First-principles data

[rev-vdW-DF2] surface step W(CH3)6* → W(CH3)5* + CH3* on Si-terminated tetragonal WSi2(112) with a preadsorbed H coverage of 7.2 nm⁻², A = 1.24 nm² (remark: this method missed its lab check on clean surfaces' barriers): activation barrier from the adsorbed reactant = 0.79 eV, energy of the transition state less that on the clean surface, both relative to the gas = 0.59 eV
[PBEsol ΔSCF on r2SCAN+rVV10 geometries] fluorinated w-ZnO(10-10), 11.9 F nm⁻², surface Zn atom (bonded to O and 2 F, and to O of the adsorbate; 0.3 Å below the adsorbate-free surface's top heavy atom) beside intact adsorbed acetylacetone (enol), 0.75 nm⁻² coverage (remark: its lab check passed, but had no case like this; the surface is metastable, as it has a lower form; its calibration, in a metal, may not carry over; at best metastable, as a reacted form is lower; a bond of the surface opens): core-level Zn 2p3/2 binding energy (from the vacuum level of the adsorbate-free surface, calibrated to one measured line) = 1028.27 eV
[PBE0-D3(BJ)] gas-phase reaction MoCp2H2 → MoCp2 + H2 (remark: not checked against measurements): reaction entropy at 298 K and 1 bar = 140 J/(mol K)
[r2SCAN+rVV10] amorphous SiO2 with a surface OH density of 4.1 nm⁻², band of the antisymmetric deformation of CH3 bonded to C (2 modes per cell) at the reacting site after the step O-H* + SiMe3(OEt) → O-SiMe2(OEt)* + CH4, simulation cell of 1.5 nm² (remark: such values missed their lab check in r2SCAN+rVV10; one small patch, and a learned potential made the glass; the product may have lower forms): harmonic wavenumber (intensity-weighted mean) = 1467 cm-1, harmonic wavenumber with D in place of H = 1055 cm-1
[PBEsol on r2SCAN geometries] dititanium nitride (space group P4_2/mnm, tetragonal), substitutional sodium on the titanium site, chemical potentials bounded by the elemental phases or spontaneous vacancy formation, competing compounds not considered (remark: not checked against measurements): solution energy (Ti-rich, Na from bulk Na) = 3.98 eV, solution energy (N-rich, Na from bulk Na) = 1.77 eV
[PBEsol on HSE06 geometries] 4H-SiC (space group P63mc), Mg on Si's site next to Sc on Si's site, 4H polytype, charge 0, spin 3/2, on the hexagonal site of Si and the quasi-cubic site of Si, about Cs symmetry, nucleus: Si with 4 C at 1.82 to 1.89 Å, 1.82 Å from the atom with the most spin, mean of 2 alike (remark: the ground state is unsure; the isotropic part lacks core polarization): isotropic ²⁹Si hyperfine coupling a = 6.55 MHz, axial ²⁹Si hyperfine coupling b (A∥ = a + 2b) = 0.06 MHz
[DFT (LDA)] rock-salt MgO with 2 Sc for Mg and 1 Mg vacancy in 16 formula units, lowest arrangement found, stress-free, space group Fmm2, pseudocubic axes a ≤ b ≤ c, single domain at 0 K and fixed strain (remark: not checked against measurements; r2SCAN+rVV10 misses the rise in permittivity seen in real (Be,Mg)O films): permittivity between fields of ±1 MV/cm (along c) = 11.6, polarization induced by 1 MV/cm (along c) = 0.94 μC/cm², energy density stored at 1 MV/cm (along c) = 0.47 J/cm³
[one-shot HSE06 on r2SCAN+rVV10 orbitals and geometries] isolated slab with 6 metal-atom layers built from bulk P42/nmc HfO2 in the (101) orientation, indexed on a 3.6 × 3.6 × 5.2 Å cell, with 2 H2O taken up on each face, doped with 1 Ti for Hf per 45 Å² cell, dopants in the outermost cation layer at the face with the lower vacuum level before doping (remark: not checked against measurements; includes the doped film's leaving its phase; sensitive to the arrangement of H; the k-mesh can miss a band edge): ionisation energy (face with the higher vacuum level before doping) = 7.72 eV, ionisation energy (face with the lower vacuum level before doping) = 5.98 eV, electron affinity (face with the higher vacuum level before doping) = 3.97 eV, electron affinity (face with the lower vacuum level before doping) = 2.23 eV, theoretical band gap (counting any surface states) = 3.75 eV